First-principles data

We ran DFT (LDA) on the (001) surface of ScHfAg (Pnma) (6.0 Å thin film) (remark: doubtful: it includes the strain energy of another functional's geometry) and found that its surface formation energy is 2.46 J/m^2.

When the (001) surface of RuRh₄ (I4/m) (7.5 Å thin film) is calculated with DFT-HSE06 (remark: doubtful: it includes the strain energy of another functional's geometry), the surface formation energy is 2.91 J/m^2.

We ran DFT-PBEsol on the (100) surface of MgCu2SiSe4 (I-42m) (14.2 Å film) and found that its surface formation energy is 0.77 J/m^2.

When the (010) surface of Hg₂ZnS₃ (Cmc2₁) (10.5 Å thin film) is calculated with DFT-r2SCAN, the surface formation energy is 0.29 J/m^2.

We ran DFT-PBEsol on the (110) surface of YSc₂Pd₃ (P4/mmm) (7.1 Å thin film) and found that its surface formation energy is 1.24 J/m^2.

We ran r2SCAN+D3(BJ)-ATM on the (0001) surface of Ti₄In₃ (P6₃/m) (11.8 Å thin film) (remark: doubtful: it includes the strain energy of another functional's geometry) and found that its surface formation energy is 1.52 J/m^2.

We ran PET-MAD-S 1.6 (machine-learned potential) on the (100) surface of RhPt5 (Cmmm) (5.8 Å film) and found that its surface formation energy is 2.06 J/m^2.

We ran DFT-HSE06 on the (001) surface of Fe₂Pd₈Sb (C2/m) (11.8 Å thin film) (remark: doubtful: it includes the strain energy of another functional's geometry) and found that its surface formation energy is 1.59 J/m^2.

When the (100) surface of Mg2Zn3SSe4 (Imm2) (8.0 Å film) is calculated with DFT (LDA) (remark: doubtful: it includes the strain energy of another functional's geometry), the surface formation energy is 0.60 J/m^2.

We ran DFT-r2SCAN on the (11-20) surface of K3Cl2I (P-3m1) (4.6 Å film) and found that its surface formation energy is 0.22 J/m^2.

We ran DFT-r2SCAN on the (11-20) surface of MgAu₂ZnAl (P3m1) (6.7 Å thin film) and found that its surface formation energy is 0.97 J/m^2.

We ran HSE12s on the (111) surface of Sc₂Ir₆B (Fm-3m) (4.6 Å thin film) (remark: doubtful: it includes the strain energy of another functional's geometry) and found that its surface formation energy is 2.61 J/m^2.

When the (100) surface of BeCu2Br4 (I-42m) (8.4 Å film) is calculated with r2SCAN+SOC (remark: doubtful: it includes the strain energy of another functional's geometry), the surface formation energy is 0.14 J/m^2.

When the (11-20) surface of Ta3W3Mo (R3m) (4.5 Å film) is calculated with MACE-MPA-0 (machine-learned potential), the surface formation energy is 2.78 J/m^2.

When the (10-10) surface of Sc3CoAl3Sn2 (P-62m) (18.0 Å film) is calculated with vdW-DF3-opt1 (remark: doubtful: it includes the strain energy of another functional's geometry), the surface formation energy is 1.21 J/m^2.

When the (11-20) surface of Pt₂PdNi₄ (R3m) (4.0 Å thin film) is calculated with DFT-PBEsol, the surface formation energy is 2.30 J/m^2.

When the (11-20) surface of KTiS₂ (R3m) (7.1 Å thin film) is calculated with DFT-HSE06 (remark: doubtful: it includes the strain energy of another functional's geometry), the surface formation energy is 0.11 J/m^2.

We ran DFT-r2SCAN on the (11-20) surface of Pb₄SSe₂Te (R3m) (8.7 Å thin film) and found that its surface formation energy is 0.28 J/m^2.

When the (001) surface of Pt₃Sn₄ (C2/m) (10.8 Å thin film) is calculated with DFT-PBEsol, the surface formation energy is 0.95 J/m^2.

When the (10-10) surface of zeta′-Au₅Sn (4.4 Å thin film) is calculated with MACE-MPA-0 (machine-learned potential), the surface formation energy is 0.61 J/m^2.

When the (100) surface of BaAu2AgGa (I-4m2) (8.9 Å film) is calculated with DFT-PBEsol, the surface formation energy is 0.79 J/m^2.

We ran MACE-MPA-0 (machine-learned potential) on the (100) surface of YNi₂B₂C (yttrium nickel borocarbide) (I4/mmm) (5.3 Å thin film) and found that its surface formation energy is 1.99 J/m^2.

When the (10-10) surface of V₂Fe₃Si (P6₃/mmc) (4.0 Å thin film) is calculated with DFT-PBEsol, the surface formation energy is 3.14 J/m^2.

We ran PET-OMAD-S (machine-learned potential) on the (110) surface of Zr₂Al₃ (P4/m) (18.7 Å thin film) and found that its surface formation energy is 2.16 J/m^2.

We ran PET-OMat-S (machine-learned potential) on the (11-20) surface of PbTe (P63/mmc) (11.2 Å film) and found that its surface formation energy is 0.31 J/m^2.

When the (010) surface of TaVGe (Pnma) (6.8 Å thin film) is calculated with r2SCAN+D3(BJ)-ATM, the surface formation energy is 2.96 J/m^2.

We ran PET-OMat-S (machine-learned potential) on the (11-20) surface of Pt₄Cu₃Al₃ (P3m1) (4.2 Å thin film) and found that its surface formation energy is 1.24 J/m^2.

When the (100) surface of Ti₅Zn₂Al (I4/mmm) (5.9 Å thin film) is calculated with r2SCAN+D3(BJ) (remark: doubtful: it includes the strain energy of another functional's geometry), the surface formation energy is 2.28 J/m^2.

We ran DFT-PBEsol on the (110) surface of Mo₂IrCo (P4/mmm) (5.7 Å thin film) and found that its surface formation energy is 3.37 J/m^2.

When the (100) surface of Ag₈In₃ (C2/m) (4.5 Å thin film) is calculated with DFT-HSE06 (remark: doubtful: it includes the strain energy of another functional's geometry), the surface formation energy is 0.86 J/m^2.

When the (100) surface of Ag7Al (I4/mmm) (8.1 Å film) is calculated with DFT-r2SCAN, the surface formation energy is 1.05 J/m^2.

When the (001) surface of PdTeI (P4₂/mmc) (11.2 Å thin film) is calculated with DFT (LDA) (remark: doubtful: it includes the strain energy of another functional's geometry), the surface formation energy is 0.31 J/m^2.